DFT results

B2 PdAl (Pm-3m), (110) surface, 8.7 Å film; DFT-PBE; density of states within about 0.2 eV of the Fermi level 0.405 states/eV per atom
AuCu3-type LuGa3(111), thickness t = 9.6 Å; DFT-PBEsol (remark: doubtful); density of states within about 0.2 eV of the Fermi level 0.412 states/eV per atom
NbW2SiGe5(010) (Cm), thickness t = 9.3 Å; DFT-r2SCAN; density of states within about 0.2 eV of the Fermi level 0.637 states/eV per atom
HfVSi4(010) (Amm2), thickness t = 7.1 Å; vdW-DF-C09; density of states within about 0.2 eV of the Fermi level 0.427 states/eV per atom
MnP-type nickel monosilicide(001) (Pnma), thickness t = 14.0 Å; DFT-r2SCAN; density of states within about 0.2 eV of the Fermi level 0.378 states/eV per atom
Ni2InSb(100) (Pmn21), thickness t = 5.7 Å; AM05; density of states within about 0.2 eV of the Fermi level 0.622 states/eV per atom
CsCl-type LiAg (Pm-3m); r2SCAN+D3(BJ); density of states within about 0.2 eV of the Fermi level 0.273 states/eV per atom
2H-niobium(IV) sulfide (P63/mmc), ultrathin sheet, 3L; optB88-vdW; density of states within about 0.2 eV of the Fermi level 0.912 states/eV per atom
TiNbO4 (Cmmm), (010) surface, 6.7 Å film; DFT (LDA); density of states within about 0.2 eV of the Fermi level 0.635 states/eV per atom
Ag2CuSn(100) (Pmn21), thickness t = 9.2 Å; DFT-r2SCAN; density of states within about 0.2 eV of the Fermi level 0.239 states/eV per atom
vanadium(IV) oxide (VO2), (100)-oriented film, ca. 11 Å thick, outermost oxygen exchanged for sulfur; DFT-PBEsol; density of states within about 0.2 eV of the Fermi level 0.485 states/eV per atom; spin polarisation near the Fermi level 71.28 %; largest spin moment on one atom 0.912 μB
HfTa2NbO8(010) (Imm2), thickness t = 7.0 Å; DFT-r2SCAN; density of states within about 0.2 eV of the Fermi level 0.307 states/eV per atom
Y2Al3SnSi(010) (Cm), thickness t = 10.3 Å; DFT-PBEsol; density of states within about 0.2 eV of the Fermi level 0.484 states/eV per atom
TaAsO (P21/c), (010) surface, 8.4 Å film; DFT-PBEsol; density of states within about 0.2 eV of the Fermi level 0.348 states/eV per atom
Li5In4, (0001)-oriented film, ~9 Å thick ({111} of the parent cubic lattice), outermost Li replaced by Zn; DFT-PBEsol (remark: doubtful); density of states within about 0.2 eV of the Fermi level 0.312 states/eV per atom
orthorhombic iron tetraboride; r2SCAN+rVV10; density of states within about 0.2 eV of the Fermi level 0.304 states/eV per atom
HfTaSe4 (C2/m), ultrathin sheet, 2L; PBE+D3(BJ) (remark: doubtful); density of states within about 0.2 eV of the Fermi level 0.383 states/eV per atom
Sn2WCrS8 (Pmm2), ultrathin sheet, 2L; DFT-r2SCAN; density of states within about 0.2 eV of the Fermi level 0.396 states/eV per atom
Pt2Si3(0001) (P63/mmc), thickness t = 18.2 Å; rSCAN; density of states within about 0.2 eV of the Fermi level 0.295 states/eV per atom
AgCuSn(001) (I4/mmm), thickness t = 6.3 Å; DFT (LDA); density of states within about 0.2 eV of the Fermi level 0.222 states/eV per atom
ThPb(11-20) (R-3m), thickness t = 7.0 Å; r2SCAN+SOC; density of states within about 0.2 eV of the Fermi level 0.961 states/eV per atom
TiMoC (P3m1); DFT-PBE; density of states within about 0.2 eV of the Fermi level 0.621 states/eV per atom; mean Fermi velocity 2.001 10⁵ m/s; elastic constant C11 396.9 GPa; elastic constant C12 148.6 GPa; elastic constant C13 113.3 GPa; elastic constant C33 395.2 GPa
Ti3O2 (R-3c), (10-11) surface, 8.4 Å film; DFT-PBE; density of states within about 0.2 eV of the Fermi level 0.632 states/eV per atom
VTaC2(110) (P4/mmm), thickness t = 10.8 Å; DFT-PBE; density of states within about 0.2 eV of the Fermi level 0.557 states/eV per atom